Computed values

According to HSE06, the vacancy-N pair (V_{O}–N_{O}) in rhombohedral LaAlO3 (charge-state-specific ground-state geometry) (remark: rough, as the host's stress is far from linear; not checked against measurements) has a relaxation volume for q = +1, E_F at the VBM of 1.4 Å³, a relaxation volume (charge state +1, electron reservoir at the CBM) of 0.0 Å³, a dΔE_f/dε for (001) in-plane biaxial strain (positive in tension), q = +1, ε_F = 0 at the VBM of 2 meV/%, a lowest slope of formation energy vs. tensile strain among defect orientations, uniaxial stress along [100], charge +1, Fermi level at the valence band maximum of -61 meV/% and a formation energy change per unit tensile strain under [100] uniaxial stress, highest value over orientations, q = +1, E_F at the valence band maximum of 34 meV/%.
According to HSE06 ΔSCF on r2SCAN+rVV10 geometries, a Cl atom (bonded to Hf, and to Al of the surface; one of 3 alike) of intact adsorbed HfCl4 on bare α-Al2O3(1-102) (coverage 0.82 per nm²) (remark: its lab check passed, but had no case like this) has a Cl 2p3/2 binding energy (referenced to the vacuum level of the adsorbate-free surface, calibrated to one measured line) of 204.35 eV.
At the HSE06 (partly with r2SCAN force constants) + T-matrix and Boltzmann transport level, Ta on C's site in 4H-SiC (P63mc) (4H polytype, quasi-cubic (k) C site, charge +3, Ta relaxed off the site, like an interstitial beside a vacancy, no free-carrier scattering, 1e20 defects/cm³) (remark: the same calculation in r2SCAN missed its lab check on dopants that give free carriers; the defect's scattering is probably a little low; from a small supercell, whose images affect the defect strongly) shows an average phonon-defect scattering rate at 2 THz due to force-constant changes only of 0.50 ns⁻¹, an average phonon-defect scattering rate at 3 THz due to force-constant changes only of 3.1 ns⁻¹, an average phonon-defect scattering rate at 4 THz due to force-constant changes only of 14 ns⁻¹, an average phonon-defect scattering rate at 6 THz due to force-constant changes only of 300 ns⁻¹, an average phonon-defect scattering rate at 8 THz due to force-constant changes only of 200 ns⁻¹ and an average phonon-defect scattering rate at 12 THz due to force-constant changes only of 230 ns⁻¹.
According to r2SCAN-D4/SMD//B3LYP-D4, the aqueous cleavage of the Si-N bond of Si(OPO(OH)2)(OH)2-NHSiH3 (a cluster model of nitride in phosphoric acid) by water (helped by NH3) (with 3 extra explicit water molecules and 1 M etchant, via an associative route) (remark: this method missed its lab check; ωB97M-V's Si-N barriers are far below those from measured etch rates) has a Gibbs energy of activation at 25 °C taken as the largest increase from the reactants or any preceding minimum of 53.9 kJ mol⁻¹ and a log10 of the reaction rate per bond in 1/s from the Eyring equation at 25 °C with 1 M etchant of 3.4.
At the level of a mean-field microkinetic model on r2SCAN+rVV10//rev-vdW-DF2 (worse than guessing on published processes), thermal ALD of RuAl on Al/Ru-terminated RuAl(110) from Ru(C6H6)(chd), then AlH(CH3)2 (doses: 10 Pa for 2 s then 100 Pa for 10 s, with 5 s purges, chd: 1,3-cyclohexadiene) (remark: this model missed its lab check; the model has no sink for the precursor's carbon, so any that stays limits growth; the slab's lower magnetic state isn't used; no growth of RuAl, with solid C favoured; that may be false, as this functional puts deposition too far uphill) shows a net Al GPC at 100 °C of 0.00 atoms/nm², a net Ru GPC at 100 °C of 0.00 atoms/nm², a net Al GPC at 200 °C of 0.0079 atoms/nm², a net Ru GPC at 200 °C of 0.00 atoms/nm², a net Al GPC at 300 °C of 0.00 atoms/nm² and a net Ru GPC at 300 °C of 0.00 atoms/nm².
At the optB88-vdW//rev-vdW-DF2 level, Ir(CH2CHCHCH2)Cp adsorbed on Ir(100) (remark: the same calculation in rev-vdW-DF2 missed its lab check) shows a formation energy (against Ir(CH2CHCHCH2)Cp(g)) of -1.43 eV and a formation energy referenced to solid Ir and gas-phase CH4 and H2 of 9.97 eV.
According to optB86b-vdW, an antiparallel heterostructure with CdI2-type ZnBr2 as the upper layer and ZrSe2 as the lower layer, AbC AcB stacked (stacking written from the bottom layer up, anion sites capitalized, lattice mismatch fully accommodated by strain) (remark: not checked against measurements) has an electrostatic potential difference (vacuum above minus vacuum below) of 142.6 mV, an interlayer shear mode frequency in the rigid-layer approximation of 15.2 cm⁻¹ and a wavenumber of the rigid-layer breathing mode of 30.4 cm⁻¹.
At the TASK on r2SCAN geometries level, SiC (polytype 3C, space group F-43m, dopant O, Si-site dopant occupancy 6.25%, concentration 3.0×10²¹ cm⁻³) (non-SOC calculation, ordered array of charge-neutral dopants, local symmetry C_2v, undoped lattice constants from r2SCAN) (remark: not checked against measurements) shows a conduction electron group velocity as a fraction of the undoped band's at the filling level for one electron per dopant atom, corrected for folding by the dopant superlattice of 0.85, a spectral weight retained by the unfolded CB at the energy that one electron per dopant would fill it to of 68 %, an O contribution to the conduction band at the energy reached by filling it with one electron per dopant of 8.9 % and a wavefunction weight of the undoped conduction band on the replaced atom, at the nominal Fermi level for one electron per impurity atom of 4.7 %.
At the HSE06-D3(BJ)//r2SCAN+rVV10 level, the etch step *AlF + HCl(g) → *AlF-Cl + H (on 1 N), where Cl is shared with Al (HCl splitting its H-Cl bond) on AlN(0001) with ¾ ML of F (1 ML = one per top Al) (at a site with one Al that starts bonded to F at 1.67, N at 1.91, N at 1.93 and N at 1.93 Å, 1.00 nm² cell) (remark: not checked against measurements; other bonds change too; the polar slab has an unscreened field; the product isn't quite the equation's) shows an energy of the product state with respect to the non-interacting reactants of -0.55 eV.
At the PBEsol on rescaled r2SCAN geometries level, one fluorine atom introduced into the amorphous WN structure (avg. over cells, lowest-energy site occupancy 1/2, equilibrium with F2 (ideal gas)) (remark: not checked against measurements; a cell of the glass isn't fully settled; a most stable site has a host atom moved to another place, and a lower one may have been missed; a learned potential made the glass) shows a decimal logarithm of the gas-phase pressure in bar at 25 °C of -76.6, a decimal logarithm of the gas-phase pressure in bar at 100 °C of -59.4 and a decimal logarithm of the gas-phase pressure in bar at 400 °C of -29.1.
At the RPBE//rev-vdW-DF2 level, SiHI2 adsorbed on Si-terminated tetragonal MoSi2(112) precovered with 4.0 N(CH3)2 per nm² (1.24 nm² cell) (remark: the same calculation in rev-vdW-DF2 missed its lab check on clean surfaces; the surface itself rearranges) shows a formation energy referenced to gas-phase HI, SiH4 and H2 of 0.41 eV.
According to r2SCAN ΔSCF on r2SCAN+rVV10 geometries, a surface Rh atom (bonded to 9 Rh, and to C of the adsorbate; 0.1 Å above the adsorbate-free surface's top heavy atom; one of 2 alike) beside the adsorbed product of the step Ni(CO)4 → Ni(CO)3* + CO* on bare Rh(111) slab (adsorbed at an areal density of 1.01/nm²) (remark: its lab check passed, but had no case like this; the product may have lower forms) has a Rh 3d5/2 BE (vs. E_F, one-point calibration to experiment) of 306.91 eV, a Rh 3d5/2 binding energy shift relative to the substrate peak of -0.31 eV, a Rh 3d5/2 CLS in the initial-state approximation, relative to the substrate peak of -0.44 eV and a relaxation contribution to the Rh 3d5/2 chemical shift with respect to the substrate peak of 0.13 eV.
According to HSE06 on r2SCAN geometries, an O atom (bonded to 2 In and 1 Ga at 1.87 to 2.03 Å) in a-InGaZnO (In:Ga:Zn = 3:1:1) (melt-quench model no. 7, without defects) (remark: such values missed their lab check; a learned potential made the glass) has a nuclear quadrupole coupling constant C_Q of ¹⁷O of 5.66 MHz.
According to ωB97M-V/SMD//B3LYP-D4, the intermediate in the aqueous cleavage of the Si-Si bond of Si(SiH3)(OH)2-SiH3 (a cluster model of silicon) by HF (4 further explicit waters, etchant at 1 mol/L, associative path; at this point: adduct) has a Wiberg bond index of the Si–Si bond to the leaving group of 0.91, a net atomic charge of the silicon centre from intrinsic atomic orbitals of 1.13 e, a q_IAO(leaving Si) of 0.31 e and a WBI of the newly formed Si–F bond of 0.42.
According to HISS, a Si vacancy with 4 extra H atoms near the SiO2/Si(001) interface in model 2 (2.7 angstroms inside the silicon from interface 1) (remark: one site in one model; shallow levels aren't counted) has an equilibrium charge state for any Fermi level position in the Si gap of 0.00 e.
At the r2SCAN with half a core hole level, an O atom (neighbours Ga at 1.87 Å (which has 4 O), Ga at 1.94 Å (3 O), In at 2.21 Å (6 O); 3.27 Å from the defect) at an O vacancy (charge 0; the missing O was bonded to 2 In and 2 Ga; nearest metals Ga at 1.5 Å, Ga at 1.7 Å, In at 2.5 Å, In at 2.7 Å and In at 3.6 Å) in amorphous In-Ga-O with In:Ga = 3:1 (broadening of 1 eV, energy axis shifted so the ZnO peak matches experiment) (remark: not checked against measurements; a learned potential made the glass) shows a X-ray absorption cross-section σ at O K-edge peak 1 of 4 of 1.02 Mb, a σ_abs at O K-edge peak 2 of 4 of 1.00 Mb, a σ_peak (O K-edge XAS, peak 3 of 4) of 0.87 Mb and a cross section at the 4th of 4 maxima in the O K-edge XANES of 0.45 Mb.
At the optB86b-vdW level, a van der Waals heterostructure of monolayer HfSe2 on polar monolayer Al2Se3 (α-In2Se3 structure) (1x1 on 1x1, misfit strain in the polar layer, difference between its polarization states, P toward HfSe2 minus P away) (remark: not checked against measurements; rough, as the gap is nearly or fully closed) shows a shift of the electrostatic potential in the vacuum above relative to that in the vacuum below of 3.177 V, a variation of the valence band offset (VBO), taken as the edge of HfSe2 minus that of the polar layer of -1.433 eV, a change in the conduction band discontinuity ΔE_c (HfSe2 minus polar layer) of -1.362 eV and a relative electrostatic potential shift ΔV_avg (HfSe2 atomic-site average minus polar-layer atomic-site average) of 1.418 V.
At the HISS level, the N-As pair (N_{i}–As_{N}) in GaN (net magnetization 1 μB (q = 0), 0 μB (q = -1)) (remark: the pair isn't bound at some charges; such values missed their lab check) shows a spectral width of the emission at T = 0 K (h⁺ capture, initial q = -1) of 0.39 eV.
According to LDA on r2SCAN+rVV10 geometries, ferroelectric orthorhombic (Pca2_1) Hf0.5Zr0.5O2(001) sandwiched between short-circuited Co-terminated CoSi2(001) electrodes (film: 8 cation layers of ordered alloy, electrodes: fluorite-type CoSi2 strained to film, model: abrupt and single-domain, polarization reference: cubic fluorite) (remark: the same calculation in r2SCAN+rVV10 missed its lab check; the electrode is strained by up to 5.1%; includes any change in the interface's bonding) has an n-type SBH difference between polarization states (away from minus toward the electrode) of -1.45 eV.
According to r2SCAN on HSE06 geometries, the Si-Mg pair (Si_{N}–Mg_{Si}) in β-Si3N4 (-2 charge state, spin-1/2, at the N site with 3 Si neighbors at an average distance of 1.74 Å, near-Cs symmetry) has a combined contribution of all magnesium atoms to the net spin magnetisation of 0.10 electrons, a combined contribution of all nitrogen atoms to the net spin magnetisation of 0.29 electrons and a combined contribution of all silicon atoms to the net spin magnetisation of 0.60 electrons.
At the HSE06 on r2SCAN geometries level, a Zn atom (neighbours O at 1.92, 1.96 and 2.02 Å; nearest metal Zn at 2.76 Å; 4.76 Å from the defect) with the most spin in its sphere at an O vacancy holding one H (charge 0; as H on metal; the missing O was bonded to 4 Zn; nearest metals Zn at 1.8 Å, Zn at 1.9 Å, Zn at 2.1 Å, Zn at 2.4 Å and Zn at 3.6 Å) in amorphous Ga-Zn-O with Ga:Zn = 1:5 (remark: a learned potential made the glass; this form is never the stable one in HSE06) shows a N_s↑ − N_s↓ in the atom's PAW sphere of 0.095 electrons, an atomic p spin population (PAW sphere) of 0.069 electrons and a net spin of d character in the atom's projector augmented-wave sphere of -0.001 electrons.
According to RPBE//rev-vdW-DF2, splitting of SiHOC(CH3)(CHC(CH3)(O))* on Ru(10-11) into co-product adsorbates acetylacetonate (acac*) and SiH* (acac: acetylacetonate) (remark: not checked against measurements) has a ΔE_rxn (species adsorbed separately) of -0.68 eV.
At the r²SCAN level, Mg-doped m-Hf0.25Zr0.75O2 (P21/c), 6.25 cat% Mg, with 3.12% compensating O vacancies (zero stress, one Zr23Hf7Mg2O62 special quasirandom structure (SQS)) shows a mean static dielectric constant at fixed strain of 18.6, a smallest eigenvalue of the static ε_r tensor at zero strain change of 16.2, an intermediate principal clamped static permittivity ε^S of 19.4 and an ε_max^S (static, largest principal value) of 20.3.
According to DD-RSH-CAM, Sn replacing Ga (Sn_{Ga}) in luzonite Ga3AlAs4 (#215) (chemically ordered alloy) has a Sn–As nearest-neighbour bond length for charge +1 of 2.58 angstrom, an off-centre displacement of the Sn atom at charge +1 of 0.00 angstrom, a Sn–As nearest-neighbour bond length for charge 0 of 2.61 angstrom and an off-centre displacement of the Sn atom at charge 0 of 0.02 angstrom.